| Compound | Space group | Case | Theory | Remark | Result |
|---|---|---|---|---|---|
| FePt$_{2}$Ag | P4/mmm | - | PET-OMat-S (machine-learned potential) | - | lowest optical phonon at the zone centre (negative if imaginary) 75.21 cm⁻¹ |
| GaAl2P3 | P3m1 | +1.6% uniaxial strain along [0001] | MACE-MPA-0 (machine-learned potential) | - | lowest optical phonon at the zone centre (negative if imaginary) 84.17 cm⁻¹ |
| Cu$_{7}$Sb | Fm$\bar{3}$m | - | SevenNet-0 (machine-learned potential) | - | lowest optical phonon at the zone centre (negative if imaginary) 57.55 cm⁻¹ |
| TiW6Al | R-3m | - | PET-OMat-S (machine-learned potential) | - | lowest optical phonon at the zone centre (negative if imaginary) 93.63 cm⁻¹ |
| CaAg$_{2}$S$_{2}$ | P$\bar{3}$m1 | - | DFT-PBEsol | - | lowest optical phonon at the zone centre (negative if imaginary) 78.60 cm⁻¹; onset of strong absorption (10 per μm) 2.708 eV; reflectance at 589 nm 25.31 %; refractive index at 589 nm 2.985; extinction coefficient at 589 nm 0.328; refractive index at 193 nm 2.020 |
| ZrAu6Al | P4/mmm | - | EAM (force field) | doubtful: it relaxed to a cell whose proportions differ from the given one's by over 8% | lowest optical phonon at the zone centre (negative if imaginary) 50.11 cm⁻¹ |
| VCu$_{3}$ | P6$_{3}$/mmc | - | MACE-MPA-0 (machine-learned potential) | not the ground state | lowest optical phonon at the zone centre (negative if imaginary) 73.93 cm⁻¹ |
| Hg$_{3}$Mn$_{3}$Se$_{2}$Te$_{4}$ | P3m1 | - | SevenNet-0 (machine-learned potential) | - | lowest optical phonon at the zone centre (negative if imaginary) 12.26 cm⁻¹ |